Computed values

At the r2SCAN+rVV10 level, the GaAs(110)/Mg3Sb2(0001) interface shows a work of separation of 0.813 J/m², a shortest nearest-neighbor distance across the interface of 2.57 Å and an interface dipole potential of 1.24 eV.
At the r2SCAN+rVV10 with HSE06 band edges level, I4/mmm Sr3Ti2O7(001) on Pnma CaTiO3(010) shows a barrier height for holes going from the film to the substrate of 0.113 eV and a barrier height for electrons going from the substrate to the film of -0.361 eV.
At the r2SCAN+rVV10 level, the BAs(110)/PbZrO3(100) interface shows a work of separation of 0.645 J/m², a shortest nearest-neighbor distance across the interface of 1.41 Å and an interface dipole potential of 0.434 eV.
At the r2SCAN+rVV10 level, the Mg(0001)/IrAs3(100) interface shows a shortest nearest-neighbor distance across the interface of 2.56 Å and an interface dipole potential of -1.51 eV.
At the a dielectric-dependent hybrid+SOC level, Ba0.5Sr0.5TiO3/LaScO3 on LaScO3(001) shows a barrier height for holes going from the first layer to the second layer of 0.449 eV, a computed band gap E_g of the first layer of 3.13 eV and a computed band gap E_g of the second layer of 6.17 eV.
At the DFT (r2SCAN) level, the HfN/CdZnTe2(110) metal-semiconductor junction shows an interfacial energy of 0.926 J/m².
At the r2SCAN with hybrid band edges level, amorphous Hf0.8Sm0.2O1.9 on GaN (remark: a learned potential made the glass; this method failed a lab check: barrier for electrons; 4f levels left out) shows a conduction band offset (CBO, the insulator relative to the semiconductor) of 1.78 eV.
According to r2SCAN+rVV10, the InSe(0001) [P63/mmc]/PtS(101) interface has a work of separation of 0.304 J/m², a shortest nearest-neighbor distance across the interface of 3.31 Å and an interface dipole potential of -0.211 eV.
According to r2SCAN+rVV10, the SmSF(001)/Ge(110) interface, fit 2 has a work of separation of 0.739 J/m², a shortest nearest-neighbor distance across the interface of 2.47 Å and an interface dipole potential of 0.0296 eV.
According to HSE06+SOC, Al0.3125Ga0.6875As0.6875Sb0.3125/Al0.5Ga0.5As0.375Sb0.625 on InP(001) has a barrier height for electrons going from the first layer to the second layer of 0.401 eV, a barrier height for holes going from the first layer to the second layer of -0.121 eV, a computed band gap E_g of the first layer of 1.06 eV and a computed band gap E_g of the second layer of 1.34 eV.
At the r2SCAN+rVV10 level, the Al5C3N(0001)/WSe2(0001) interface shows a work of separation of 0.533 J/m², a shortest nearest-neighbor distance across the interface of 2.86 Å and an interface dipole potential of 0.0849 eV.
At the r2SCAN+rVV10 level, the Rh(100)/TiCoSb(100) interface shows a shortest nearest-neighbor distance across the interface of 2.42 Å and an interface dipole potential of 1.25 eV.
At the r2SCAN+rVV10 with HSE06 band edges level, P63/mmc MoTe2(0001) on P63/mmc BN(0001) shows a barrier height for holes going from the film to the substrate of 1.86 eV and a barrier height for electrons going from the substrate to the film of -2.45 eV.
At the r2SCAN+rVV10 level, C2/m Nb2Se(001) on Pnnm RuSb2(101) (remark: this method failed a lab check: work of separation) shows a work of separation of 1.36 J/m².
At the r2SCAN+rVV10 level, the Pt(111)/A15 W(111) interface shows a work of separation of 6.03 J/m², a shortest nearest-neighbor distance across the interface of 2.57 Å and a contact potential difference V_CPD of 1.39 eV.
According to r2SCAN+rVV10, the YPd3(111)/monoclinic MoO2(010) interface has a work of separation of 2.04 J/m², a shortest nearest-neighbor distance across the interface of 2.21 Å and a contact potential difference V_CPD of -2.01 eV.
According to r2SCAN+rVV10, the GeSb2Te4(0001)/SiC(110) [F-43m] interface has a work of separation of 0.760 J/m², a shortest nearest-neighbor distance across the interface of 2.20 Å and an interface dipole potential of -0.608 eV.
According to r2SCAN+rVV10 with HSE06 band edges, LaOBr/MoO3 bilayer (remark: this method failed a lab check: barrier for holes) has a barrier height for holes going from the bottom layer to the top layer of -1.71 eV.
At the r2SCAN with HSE06 band edges level, Ta on AlSb(001) (remark: this method failed a lab check: a barrier's change between two contacts on one III–V crystal; this method failed a lab check: a barrier's change between two nitrides or other such compounds on Si or Ge) shows an electron Schottky barrier of 0.971 eV and a hole Schottky barrier of 0.600 eV.
At the HSE06+SOC level, the Zn0.1875Mg0.8125S/Ge heterojunction (substrate: Ge(110)) shows a barrier height for holes going from the first layer to the second layer of -2.98 eV, a computed band gap E_g of the first layer of 4.11 eV and a computed band gap E_g of the second layer of 0.716 eV.
At the r2SCAN+rVV10 level, monolayer GeS on Zr(10-10) (remark: the sheet didn't stay whole) shows a work of separation without relaxation of 6.14 J/m², an equilibrium interlayer distance d_eq of 1.08 Å, a work function Φ of the contact of 3.71 eV and a vacuum level shift on adding the 2D layer of 1.05 eV.
According to r2SCAN+rVV10, the PtAl(100)/Ru(0001) interface, fit 3 has a work of separation of 3.55 J/m², a shortest nearest-neighbor distance across the interface of 2.43 Å and a contact potential difference V_CPD of -0.579 eV.
According to r2SCAN+rVV10, the Cu(100)/Sc2O2S(0001) interface has a shortest nearest-neighbor distance across the interface of 2.02 Å and an interface dipole potential of 0.836 eV.
According to DFT (r2SCAN), ordered Mn3Ge0.5Si0.5 (112) (P4/mmm) has a surface energy σ of 1.6 J/m².
At the r2SCAN+rVV10 level, the CuAl2(110)/hexagonal CdS(0001)A interface shows a shortest nearest-neighbor distance across the interface of 2.28 Å and an interface dipole potential of -0.350 eV.
At the r2SCAN+rVV10 with HSE06 band edges level, TlBr(110)/CuGaSe2(110) shows a barrier height for holes going from the film to the substrate of -1.14 eV and a barrier height for electrons going from the substrate to the film of -0.653 eV.
According to r2SCAN+rVV10, the Si3Ge(112) [diamond structure (110)]/AlGaAs2(112) [zincblende (110)] interface has a work of separation of 2.35 J/m², a shortest nearest-neighbor distance across the interface of 2.39 Å and an interface dipole potential of 0.279 eV.
At the r2SCAN+rVV10 level, the SnSb2Te4(0001)/Ca2SnO4(010) interface shows a work of separation of 0.455 J/m², a shortest nearest-neighbor distance across the interface of 2.17 Å and an interface dipole potential of 1.03 eV.
At the r2SCAN+rVV10 level, the RuO2(100)/BaF2(110) interface shows a shortest nearest-neighbor distance across the interface of 2.10 Å and an interface dipole potential of 3.27 eV.
At the r2SCAN+rVV10 level, the Ir(100)/ZrH2(101) interface shows a work of separation of 4.64 J/m², a shortest nearest-neighbor distance across the interface of 1.79 Å and a contact potential difference V_CPD of 1.92 eV.
According to r2SCAN+rVV10, the Ba2Nb5O9(001)/CsS(101) interface has a shortest nearest-neighbor distance across the interface of 2.32 Å and an interface dipole potential of 1.48 eV.
According to DFT (r2SCAN), amorphous SiO2/HfO2 with an oxide layer of 75% Rb and 25% Nb (remark: a learned potential made the glass) has an added stack thickness Δt of 3.03 Å and a per-cation energy referenced to the corresponding crystalline oxide of -1.63 eV.